Computed values

rhombohedral Zn2HfSiO6 in R3 by HSE06 hybrid DFT → energy of mixing from ZnHfO3 and ZnSiO3 in the R3c structure -5.473 meV/atom